Computed values

With r2SCAN, we obtain for a nearest-neighbor As_Si–P_Si pair in 4H-SiC in No. 186 (4H stacking, defect charge 0, Si site with 4×C at 1.88 to 1.89 Å plus Si site with 4×C at 1.89 to 1.90 Å) (remark: such values missed their lab check) a C 1s binding energy shift relative to defect-free bulk in the initial-state approximation (single atom 1.4 Å from the defect centre) of -0.47 eV, a C 1s binding energy shift relative to defect-free bulk in the initial-state approximation (single atom 2.1 Å from the defect centre) of 0.56 eV, a ΔEB(C 1s) relative to the perfect crystal (initial state, mean of 2 atoms 2.6 Å from the defect centre) of 0.47 eV, a ΔEB(Si 2p) relative to the perfect crystal (initial state, mean of 2 atoms 2.6 Å from the defect centre) of -0.15 eV, a ΔEB(C 1s) relative to the perfect crystal (initial state, mean of 2 atoms 3.0 Å from the defect centre) of 0.54 eV and a C 1s binding energy shift relative to defect-free bulk in the initial-state approximation (single atom 3.4 Å from the defect centre) of 0.28 eV.